Calculated properties

At the r²SCAN+U level, FrMnF4·2H2O (space group C2/c) shows a mean Bader charge (Fr) of 0.95 e, a mean Bader charge (Mn) of 2.03 e, a mean Bader charge (O) of -1.29 e, a mean Bader charge (H) of 0.65 e and a mean Bader charge (F) of -0.75 e.

According to DFT (r2SCAN), Ca3Ag2Au2 (space group Cmmm) has a mean Bader charge (Ca) of 1.38 e, a mean Bader charge (Ag) of -1.01 e and a mean Bader charge (Au) of -1.06 e.

At the DFT (r2SCAN) level, MgIn12Ga6 (space group R-3) shows a mean Bader charge (Mg) of 1.41 e, a mean Bader charge (In) of -0.03 e and a mean Bader charge (Ga) of -0.18 e.

At the r²SCAN+rVV10 level, C28H22N2Nd2O18 (space group P-1) shows a mean Bader charge (N) of -1.38 e, a mean Bader charge (H) of 0.30 e, a mean Bader charge (Nd) of 2.35 e, a mean Bader charge (C) of 0.51 e and a mean Bader charge (O) of -1.27 e.

According to DFT (r2SCAN), YScPt4Ga2 (space group P-6m2) has a mean Bader charge (Y) of 1.82 e, a mean Bader charge (Sc) of 1.73 e, a mean Bader charge (Pt) of -1.19 e and a mean Bader charge (Ga) of 0.61 e.

At the DFT (r2SCAN) level, Mg8RuPt2 (space group Immm) shows a mean Bader charge (Mg) of 1.49 e, a mean Bader charge (Ru) of -4.57 e and a mean Bader charge (Pt) of -3.68 e.

At the r²SCAN+rVV10 level, C8H7NdO9 (space group P-1) shows a mean Bader charge (Nd) of 2.38 e, a mean Bader charge (H) of 0.33 e, a mean Bader charge (C) of 0.86 e and a mean Bader charge (O) of -1.28 e.

At the r²SCAN+rVV10 level, Rb2SbBrCl6 (space group P-1) shows a mean Bader charge (Rb) of 0.88 e, a mean Bader charge (Sb) of 2.29 e, a mean Bader charge (Br) of -0.70 e and a mean Bader charge (Cl) of -0.56 e.

According to DFT (r2SCAN), ScFeGe (space group P4/nmm) has a mean Bader charge (Sc) of 1.52 e, a mean Bader charge (Fe) of 0.05 e and a mean Bader charge (Ge) of -1.57 e.

According to DFT (r2SCAN), CaMgPt2Al2 (space group P-3m1) has a mean Bader charge (Ca) of 1.44 e, a mean Bader charge (Mg) of 1.60 e, a mean Bader charge (Pt) of -3.10 e and a mean Bader charge (Al) of 1.58 e.

At the DFT (r2SCAN) level, Mn8Sn2B3 (space group Pmmn) shows a mean Bader charge (Mn) of 0.48 e, a mean Bader charge (Sn) of -0.55 e and a mean Bader charge (B) of -0.91 e.

At the r²SCAN+rVV10 level, BaP2 (space group C2/m) shows a mean Bader charge (Ba) of 1.39 e and a mean Bader charge (P) of -0.70 e.

According to DFT (r2SCAN), LaZn2Ge2 (space group I4/mmm) has a mean Bader charge (La) of 1.55 e, a mean Bader charge (Zn) of -0.11 e and a mean Bader charge (Ge) of -0.66 e.

At the DFT (r2SCAN) level, LaPd2BiSb (space group P4/nmm) shows a mean Bader charge (La) of 1.62 e, a mean Bader charge (Pd) of -0.71 e, a mean Bader charge (Bi) of 0.00 e and a mean Bader charge (Sb) of -0.19 e.

At the DFT (r2SCAN) level, NiPd5Se8 (space group F-43m) shows a mean Bader charge (Ni) of 0.40 e, a mean Bader charge (Pd) of 0.27 e and a mean Bader charge (Se) of -0.22 e.

At the DFT (r2SCAN) level, Li5NIBr (space group Imm2) shows a mean Bader charge (Li) of 0.88 e, a mean Bader charge (N) of -2.49 e, a mean Bader charge (I) of -0.94 e and a mean Bader charge (Br) of -0.95 e.